DFT results

[r2SCAN] phosphorus at the coincidence-lattice interface of ruthenium (0001) with the titanium-terminated (111) face of TiN, lowest-energy site, one solute atom per 1.01 nm², 16:13 surface unit cell match, twist angle 13.9°, TiN strain 0.3% and 0.3% (remark: an idealized interface, with no sites tried inside the TiN): shortest P-Ru distance from the solute = 2.38 Å, shortest P-Ti distance from the solute = 2.45 Å, Bader charge of the P solute = -0.54 e, Voronoi volume of the P solute = 13.2 Å³
[r2SCAN-D4//ωB97X-D3(BJ)] gas-phase dissociative ionization e⁻ + InMe2(NiPr2) → InMe(NiPr2) + CH3⁺ + 2 e⁻ (remark: not checked against measurements): thermochemical threshold energy at 0 K = 12.56 eV
[r2SCAN+rVV10] Cu monomer on W(110) with a quarter of the first-layer atoms replaced by Ta (remark: the added element's arrangement is assumed): distance to the nearest W atom (at the easiest hop's saddle) = 2.44 Å, height above the clean surface's outermost atom (at the easiest hop's saddle) = 2.01 Å, Bader charge (at the easiest hop's saddle) = -0.23 e, magnitude of its Hirshfeld spin moment (at the easiest hop's saddle) = 0.00 μB
[rev-vdW-DF2] iodine transfer from adsorbed SiI3OH to the Si-terminated (10-11) surface of hexagonal MoSi2 to form adsorbed SiI2OH: Si-I distance in the transition state (breaking bond) = 2.62 Å, magnitude of the transition state's imaginary frequency (rigid slab) = 43 cm-1, net Bader charge on the adsorbate in the transition state = -0.20 e, zero-point correction to the forward barrier = -0.01 eV
[r2SCAN] amorphous InGaZnO4 (cooled at 270 K/ps), O atom (bonded to 1 Ga and 3 Zn; to 1 Ga and 2 Zn without the defect; 3.93 Å from the defect) at an O vacancy holding two H (charge +2; as one H on metal and a hydroxyl; the missing O was bonded to 2 In and 1 Ga; nearest metals Ga at 1.8 Å, In at 2.4 Å, Zn at 2.9 Å, In at 3.0 Å and In at 3.7 Å) (remark: such values missed their lab check; a learned potential made the glass): quadrupole coupling C_Q of ¹⁷O = -3.07 MHz, field-gradient asymmetry η = 0.12
[HSE06-D3(BJ)//r2SCAN+rVV10] Si(100) (2×1) surface with two H per dimer, one on each dimer atom, reaction Si-H* + HfI4 → Si-HfI3* + HI (ligand exchange on a hydrogen-ended surface), surface cell area 1.18 nm² (remark: not checked against measurements): adsorption energy before reaction (negative if bound) = -0.84 eV, reaction energy (from the separated reactants to the separated products) = 0.86 eV, reaction energy (from the separated reactants to the adsorbed products, before desorption) = 0.33 eV, desorption energy of the gaseous product = 0.52 eV
[RPA@PBEsol//r2SCAN+rVV10] AlMe3 adsorbed on a free monolayer of MoS2, coverage 0.72 per nm², intact (remark: not checked against measurements; counts from the monomer, though the vapour can be largely dimers): adsorption energy (negative if bound) = -0.40 eV
[PBE0-D3(BJ)//ωB97X-D3(BJ)] gaseous CH2=CMeCOOMe, name: methyl methacrylate (remark: not checked against measurements; the ion is at best metastable): anion vertical detachment energy = 0.31 eV
[HSE06 on r2SCAN geometries] amorphous In-Ga-Zn-O (In:Ga:Zn = 1:1:2), O atom (bonded to 2 In and 2 Zn at 2.01 to 2.37 Å), quenched structure 2, no defects (remark: such values missed their lab check; a learned potential made the glass): quadrupole coupling C_Q of ¹⁷O = -2.83 MHz
[rev-vdW-DF2] Rh(CH3CH(CH2)CH3)(CO)2* → Rh(CO)2* + CH3CH(CH2)CH3* on the Al/Rh-terminated RhAl(110) surface: Rh-C distance in the transition state (breaking bond) = 2.48 Å, magnitude of the transition state's imaginary frequency (rigid slab) = 108 cm-1, net Bader charge on the adsorbate in the transition state = -1.50 e, zero-point correction to the forward barrier = -0.10 eV
[CCSD(T)//PBE0-D3(BJ)] gas-phase reaction Se(NHtBu)2 → Se(NH2)(NHtBu) + Me2C=CH2 (remark: not checked against measurements): activation enthalpy at 298 K (one step) = 274.3 kJ/mol
[r2SCAN] a-In-Zn-O (cation ratio In:Zn = 1:1), Zn atom (bonded to 4 O; 2.74 Å from the defect) at an O vacancy (charge 0; the missing O was bonded to 1 In and 3 Zn; nearest metals Zn at 1.5 Å, Zn at 1.7 Å, Zn at 1.7 Å, Zn at 2.7 Å and In at 3.0 Å) (remark: such values missed their lab check; a learned potential made the glass; it may ionize in a larger cell; includes a lasting rearrangement of the glass; the sign means little, as η is near 1): quadrupole coupling C_Q of ⁶⁷Zn = 18.5 MHz, field-gradient asymmetry η = 1
[PBEsol] Pca2₁ HfO2 with Y on 6.25% and Nb on 6.25% of the cation sites, zero stress, single Hf28Y2Nb2O64 SQS, homogeneous polarization switching via Pbcm, O ions crossing the cation planes (remark: the same calculation in r2SCAN+rVV10 missed its lab check; real films switch at far lower fields): intrinsic coercive field from the path's steepest slope (forward) = 18.2 MV/cm, intrinsic coercive field from the path's steepest slope (backward) = 18.0 MV/cm
[r2SCAN] Ti-doped Σ13 (510)[001] symmetric tilt grain boundary in fcc Cu, A = 0.98 nm² per solute (remark: this method missed its lab check): segregation energy from a substitutional site in bulk Cu (negative if bound) (most stable site) = -0.86 eV
[B3LYP-D4/C-PCM with 12 explicit outer waters] HF (solvent: water), singlet: mean number of hydrogen bonds donated to the outer waters = 1, mean number of hydrogen bonds accepted from the outer waters = 1.7
[ωB97M-V//ωB97X-D3(BJ)] the gas-phase dissociation ReOF4⁺ → ReOF3⁺ + F (remark: not checked against measurements): dissociation energy at 0 K = 3.73 eV